{"formula": "the reaction HCO* → CO* + H* on Al-terminated Al3Ti(110)", "xc": "r²SCAN+rVV10//rev-vdW-DF2", "remark": "not checked against measurements", "reaction energy E_rxn, non-interacting separate adsorbates [eV]": 0.05}
{"formula": "an isolated pair of neutral Cr and Ba atoms", "case": "lowest electronic state found, relative to the separate atoms", "xc": "scalar-relativistic CCSD(T)", "remark": "not checked against measurements", "V(r = 2.8 Å) [eV]": -0.223}
{"formula": "Al-doped anatase TiO2 with 2 Al substituting for Ti and 1 oxygen vacancy per 16 formula units", "case": "one special quasirandom structure, stress-free, space group P1", "xc": "HSE06 on r²SCAN+rVV10 geometries", "remark": "not checked against measurements", "calculated bandgap energy [eV]": 4.0}
{"formula": "α-Al2O3", "sg": "R-3c, rhombohedral", "case": "Vac_O-N_O complex, charge +2, spin 1/2, about C1 symmetry, nucleus: Al with 5 O at 1.86 to 1.97 Å and 1 N at 2.00 Å, 2.0 Å from the atom with the most spin", "xc": "PBEsol on HSE06 geometries", "remark": "the isotropic part lacks core polarization", "isotropic ²⁷Al HFCC [MHz]": -7.98, "axial hyperfine coupling constant b of ²⁷Al with A∥ = a + 2b [MHz]": 2.22}
{"formula": "HCl adsorbed on Si-terminated ZrSi2(021) (axes c < a < b)", "xc": "optB88-vdW//rev-vdW-DF2", "remark": "the same calculation in rev-vdW-DF2 missed its lab check on binding energies; some starts fell apart, so it may be short-lived", "harmonic-oscillator adsorption free energy at 10 Pa, 200 °C [eV]": 0.78, "harmonic-oscillator adsorption free energy at 10 Pa, 300 °C [eV]": 0.99, "harmonic-oscillator adsorption free energy at 10 Pa, 400 °C [eV]": 1.19}
{"formula": "an adlayer of atomic Br on Hf/N-terminated HfN(100)", "case": "1.03 nm² cell", "xc": "rev-vdW-DF2", "remark": "lies above a mixture of thinner and denser layers in rev-vdW-DF2; the program warned about an electronic state", "surface work function at 6.8 adsorbates/nm² [eV]": 5.38, "average net Bader charge on each adsorbate at 6.8 nm^-2 [e]": -0.56}
{"formula": "amorphous Ga-Zn mixed oxide with a molar Ga-to-Zn ratio of 1:5", "case": "Ga atom (bonded to 4 O at 1.79 to 1.95 Å), defect-free quenched configuration #2", "xc": "r²SCAN with semicore states", "remark": "such values missed their lab check; a learned potential made the glass", "⁷¹Ga QCC (C_Q) [MHz]": 31.8}
{"formula": "diamond cubic Si", "case": "N_i-Sb_Si complex, charge +1, spin 1/2, about Cs symmetry, nucleus: Si with 1 N at 1.77 Å and 3 Si at 2.33 to 2.44 Å, 3.04 Å from the atom with the most spin", "xc": "DD-PBE0 on HSE06 geometries", "remark": "sensitive to the k-mesh; the isotropic part lacks core polarization", "Fermi-contact hyperfine coupling a for silicon-29 [MHz]": -53.7, "A_dip(²⁹Si) (A∥ = A_iso + 2A_dip) [MHz]": -1.78}